Simulation summary

GaIn2AuBa (space group Imm2, #44) was studied in r2SCAN, where its D(EF) with spin-orbit interaction equals 0.41 per eV per atom.

Within r2SCAN+rVV10, La2Si2I (space group Imma) is found to have a D(EF) with spin-orbit interaction of 0.27 per eV per atom.

ZrHf3Sc4N8 (space group R-3m, #166) was studied in r2SCAN, where its D(EF) with spin-orbit interaction equals 0.23 per eV per atom and its cohesive energy including spin-orbit coupling equals 6.98 eV/atom.

Within r2SCAN+rVV10, Ce3TcI3 (space group P21/m) is found to have a D(EF) with spin-orbit interaction of 0.69 per eV per atom.